Simulation summary

formula	system	method	remark	result
the aqueous cleavage of the Ti-O bond of Ti(OH)3-OTi(OH)3 (a cluster model of TiO2) by HBr	3 further explicit waters, etchant at 1 mol/L, its parts already together, a path on which the metal first binds the new group	ωB97M-V/SMD//B3LYP-D4	this method missed its lab check; the metal has fewer neighbors than in many solids, so may react far more easily than its film; the metal may hold too few waters; ωB97M-V's barriers on metals are below measured ones; forms with a further bridge, which can be much lower, were left out	Gibbs energy barrier at 25 °C (largest rise from the reactants or any minimum reached first) 54.9 kJ/mol; log10 of the Eyring rate per bond in s⁻¹ (25 °C, 1 mol/L of preassociated etchant) 3.2
aqueous Si–O cleavage of Si(OH)3-OH by the H3PO4/H3O⁺ pair	explicit solvation by 3 extra waters, 1 molar etchant in preassociated form, associative channel	r2SCAN-D4/SMD//B3LYP-D4	this method missed its lab check	Gibbs energy barrier at 25 °C (largest rise from the reactants or any minimum reached first) 44.2 kJ/mol; log10 of the Eyring rate per bond in s⁻¹ (25 °C, 1 mol/L of preassociated etchant) 5.0
the aqueous cleavage of the Si-O bond of Si((CH2)3NH2)(OH)2-OSiH3 (a cluster model of a low-k film or a silane's monolayer) by HF with H3O⁺	3 further explicit waters, etchant at 1 mol/L, its parts already together, an alternative to the lowest path found, associative path	ωB97M-V/SMD//B3LYP-D4	this method missed its lab check	Gibbs energy barrier at 25 °C (largest rise from the reactants or any minimum reached first) 55.5 kJ/mol
the aqueous oxidation of the Si-Si bond of SiH-Si under the dimer of a nine-atom cage cut from Si(100) and capped with H (a cluster model of silicon) by HO2⁻	3 further explicit waters, etchant at 1 mol/L, an alternative to the lowest path found, multistep oxidation	ωB97M-V/SMD//B3LYP-D4	this method missed its lab check	Gibbs energy barrier at 25 °C (largest rise from the reactants or any minimum reached first) 46.1 kJ/mol
aq. H2O2 oxidation of SiH2(GeH3)-GeH3 (Si-Ge bond, SiGe cluster model)	microsolvated by 3 additional H2O, c(etchant) = 1 mol/L, oxidation in multiple steps	PBE0-D3(BJ)/SMD//B3LYP-D4	this method missed its lab check; ωB97M-V's barriers for Ge and SiGe are far above those from measured etch rates	Gibbs energy barrier at 25 °C (largest rise from the reactants or any minimum reached first) 115.1 kJ/mol; log10 of the Eyring rate per bond in s⁻¹ (25 °C, 1 mol/L of etchant) -7.4
aqueous cleavage of the Ge-O bond of Ge(OH)3-OSiH3 (a cluster model of SiGe's oxide) by two HF	3 further explicit waters, etchant at 1 mol/L, its parts already together, a second alternative to the lowest path found, associative path	ωB97M-V/C-PCM//B3LYP-D4	this method missed its lab check	Gibbs energy barrier at 25 °C (largest rise from the reactants or any minimum reached first) 47.5 kJ/mol
aqueous oxidation of the Si-Si bond of Si(SiH3)(CH3)(OH)-SiH3 (a cluster model of silicon with carbon) by H2O2	microsolvated by 3 additional H2O, c(etchant) = 1 mol/L, oxidation in multiple steps	r2SCAN-D4/SMD//B3LYP-D4	this method missed its lab check	Gibbs energy barrier at 25 °C (largest rise from the reactants or any minimum reached first) 88.9 kJ/mol; log10 of the Eyring rate per bond in s⁻¹ (25 °C, 1 mol/L of etchant) -2.8
the aqueous cleavage of the Si-Si bond of Si(SiH3)2F-SiH3 (a cluster model of silicon) by water	3 further explicit waters, in pure water, an alternative to the lowest path found, associative path	r2SCAN-D4/SMD//B3LYP-D4	this method missed its lab check	Gibbs energy barrier at 25 °C (largest rise from the reactants or any minimum reached first) 101.1 kJ/mol
aqueous cleavage of the Ge-Si bond of Ge(OSiH3)(SiH3)2-SiH3 (a cluster model of SiGe under its native oxide) by HF	direct mechanism with no adduct intermediate, 3 additional explicit waters, etchant concentration 1 mol/L	ωB97M-V/SMD//B3LYP-D4	this method missed its lab check; ωB97M-V's barriers for Ge and SiGe are far above those from measured etch rates	Gibbs energy barrier at 25 °C (largest rise from the reactants or any minimum reached first) 153.5 kJ/mol; log10 of the Eyring rate per bond in s⁻¹ (25 °C, 1 mol/L of etchant) -14.1; log10 of the second-order Eyring rate constant per bond in L mol⁻¹ s⁻¹ (25 °C, dilute limit) -14.1
Ga–O bond cleavage in GaF2(H2O)-OGa(OH)2(H2O) (a cluster model of Ga2O3) by HF together with H3O⁺ in aqueous solution	pathway with the new ligand coordinating to the metal first, 3 additional explicit waters, preformed etchant complex at 1 mol/L	r2SCAN-D4/SMD//B3LYP-D4	this method missed its lab check; the metal has fewer neighbors than in many solids, so may react far more easily than its film; the metal may hold too few waters; ωB97M-V's barriers on metals are below measured ones; forms with a further bridge, which can be much lower, were left out	Gibbs energy barrier at 25 °C (largest rise from the reactants or any minimum reached first) 41.2 kJ/mol; log10 of the Eyring rate per bond in s⁻¹ (25 °C, 1 mol/L of preassociated etchant) 5.6
Si-N cleavage reaction in silicon nitride wet etching by aqueous H2F3⁻ (model cluster Si(NH2)3-NHSiH3)	plus 3 explicit H2O, etchant conc. 1 M, proceeding associatively	ωB97M-V/C-PCM//B3LYP-D4	this method missed its lab check; probably overstates the barrier, as another protonated group would leave first; ωB97M-V's Si-N barriers are far below those from measured etch rates	Gibbs energy barrier at 25 °C (largest rise from the reactants or any minimum reached first) 44.1 kJ/mol; log10 of the Eyring rate per bond in s⁻¹ (25 °C, 1 mol/L of etchant) 5.1
aqueous Si–N bond cleavage by F⁻ at a SiH-NH corner site of the Si4(NH)6 cage model of silicon nitride (other corners H-terminated)	plus 3 explicit H2O, etchant conc. 1 M, proceeding associatively	r2SCAN-D4/SMD//B3LYP-D4	this method missed its lab check; ωB97M-V's Si-N barriers are far below those from measured etch rates	Gibbs energy barrier at 25 °C (largest rise from the reactants or any minimum reached first) 48.4 kJ/mol; log10 of the Eyring rate per bond in s⁻¹ (25 °C, 1 mol/L of etchant) 4.3
aqueous GeF3-OGe(OH)3 + H2O2 reaction (Ge–O cleaved, etchant O–O bond preserved, GeO2 cluster model)	plus 3 explicit H2O, etchant conc. 1 M, proceeding associatively	ωB97M-V/C-PCM//B3LYP-D4	this method missed its lab check	Gibbs energy barrier at 25 °C (largest rise from the reactants or any minimum reached first) 49.7 kJ/mol; log10 of the Eyring rate per bond in s⁻¹ (25 °C, 1 mol/L of etchant) 4.1
wet-etch step in which aqueous H2PO4⁻ breaks the Zr-O bond of the ZrO2 cluster model Zr(OH)3-OZr(OH)3	with 3 extra explicit water molecules and 1 M etchant, route where the new group first attaches to the metal	LC-ωPBE-D3(BJ)/SMD//B3LYP-D4	this method missed its lab check; the metal has fewer neighbors than in many solids, so may react far more easily than its film; the metal may hold too few waters; ωB97M-V's barriers on metals are below measured ones; forms with a further bridge, which can be much lower, were left out	Gibbs energy barrier at 25 °C (largest rise from the reactants or any minimum reached first) 52.2 kJ/mol; log10 of the Eyring rate per bond in s⁻¹ (25 °C, 1 mol/L of etchant) 3.7
oxidation by the HO2⁻ anion in water of the Ge-Si bond in a Ge(OSiH3)(SiH3)2-SiH3 cluster representing SiGe with a native oxide layer	with 3 more explicit water molecules and 1 mol dm⁻³ etchant, oxidation in more than one step, not the most favourable route found	LC-ωPBE-D3(BJ)/SMD//B3LYP-D4	this method missed its lab check; the vibrations don't confirm a saddle; ωB97M-V's barriers for Ge and SiGe are far above those from measured etch rates	Gibbs energy barrier at 25 °C (largest rise from the reactants or any minimum reached first) 52.9 kJ/mol
SiGe etching by aqueous HF2⁻ plus NH4⁺ (cluster GeH2(SiH3)-SiH3, Ge-Si bond broken)	reactants plus 3 explicit H2O, preformed etchant complex conc. 1 M, direct non-adduct route	r2SCAN-D4/SMD//B3LYP-D4	this method missed its lab check; ωB97M-V's barriers for Ge and SiGe are far above those from measured etch rates	Gibbs energy barrier at 25 °C (largest rise from the reactants or any minimum reached first) 163.1 kJ/mol; log10 of the Eyring rate per bond in s⁻¹ (25 °C, 1 mol/L of preassociated etchant) -15.8
HF attack on a GeF3-SnH3 cluster representing GeSn with Ge–Sn bond rupture in aqueous medium	extra explicit waters: 3, etchant: 1 M, mechanism: associative, path: alternative to the lowest found	ωB97M-V/C-PCM//B3LYP-D4	this method missed its lab check; rough, as a constrained structure stands in for a saddle	Gibbs energy barrier at 25 °C (largest rise from the reactants or any minimum reached first) 195.8 kJ/mol
the aqueous cleavage of the Sn-O bond of Sn(OH)3-OGa(OH)2(H2O) (a cluster model of an oxide of In, Ga, Zn or Sn, such as IGZO or ITO) by HF	3 further explicit waters, etchant at 1 mol/L, a path on which the metal first binds the new group	r2SCAN-D4/SMD//B3LYP-D4	this method missed its lab check; the metal has fewer neighbors than in many solids, so may react far more easily than its film; the metal may hold too few waters; ωB97M-V's barriers on metals are below measured ones; forms with a further bridge, which can be much lower, were left out	Gibbs energy barrier at 25 °C (largest rise from the reactants or any minimum reached first) 51.9 kJ/mol; log10 of the Eyring rate per bond in s⁻¹ (25 °C, 1 mol/L of etchant) 3.7
hydrolytic cleavage of the silicon–oxygen bond of the SiO2 model compound SiF3-OSi(OH)F2 by H3O⁺ in aqueous acid	extra explicit waters: 3, etchant: 1 M, mechanism: associative, path: alternative to the lowest found	LC-ωPBE-D3(BJ)/SMD//B3LYP-D4	this method missed its lab check; probably too high, as the hydronium must stay beside the bond	Gibbs energy barrier at 25 °C (largest rise from the reactants or any minimum reached first) 73.1 kJ/mol
aqueous oxidation of the Si-H bond of Si(SiH3)3-H (a cluster model of silicon) by H2O2 with F⁻	3 further explicit waters, etchant at 1 mol/L, its parts already together, a second alternative to the lowest path found, one-step oxidation	r2SCAN-D4/SMD//B3LYP-D4	this method missed its lab check	Gibbs energy barrier at 25 °C (largest rise from the reactants or any minimum reached first) 88.3 kJ/mol
the aqueous cleavage of the Si-N bond of Si(CH3)(OH)2-NHSiH3 (a cluster model of SiCN) by OH⁻	3 further explicit waters, etchant at 1 mol/L, an alternative to the lowest path found, associative path	DLPNO-CCSD(T)/CBS//B3LYP-D4 plus ωB97M-V/SMD solvation	this method missed its lab check; ωB97M-V's Si-N barriers are far below those from measured etch rates	Gibbs energy barrier at 25 °C (largest rise from the reactants or any minimum reached first) 71.2 kJ/mol
cleavage of the Hf–O bond of the hafnium silicate cluster model Hf(OH)3-OSi(OH)3 by OH⁻ in water	explicit solvation by 3 extra waters, 1 molar etchant, hydrolytic mechanism	r2SCAN-D4/SMD//B3LYP-D4	this method missed its lab check; the metal has fewer neighbors than in many solids, so may react far more easily than its film; the metal may hold too few waters; ωB97M-V's barriers on metals are below measured ones; forms with a further bridge, which can be much lower, were left out	Gibbs energy barrier at 25 °C (largest rise from the reactants or any minimum reached first) 46.7 kJ/mol; log10 of the Eyring rate per bond in s⁻¹ (25 °C, 1 mol/L of etchant) 4.6
Si–O bond cleavage in SiH2(OH)–OSiH3 (HSQ cluster model) by H2O in aqueous solution	pure water, 3 explicit water molecules added, associative alternative to the lowest pathway identified	DLPNO-CCSD(T)/CBS//B3LYP-D4 plus ωB97M-V/SMD solvation	this method missed its lab check; the vibrations don't confirm a saddle	Gibbs energy barrier at 25 °C (largest rise from the reactants or any minimum reached first) 94.2 kJ/mol
the aqueous oxidation of the Ge-Ge bond of GeH2(GeH3)-GeH3 (a cluster model of germanium) by peracetic acid	3 further explicit waters, etchant at 1 mol/L, one-step oxidation	LC-ωPBE-D3(BJ)/SMD//B3LYP-D4	this method missed its lab check; B3LYP-D4 and ωB97M-V disagree, so the saddle may be misplaced; ωB97M-V's barriers for Ge and SiGe are far above those from measured etch rates	Gibbs energy barrier at 25 °C (largest rise from the reactants or any minimum reached first) 183.4 kJ/mol; log10 of the Eyring rate per bond in s⁻¹ (25 °C, 1 mol/L of etchant) -19.3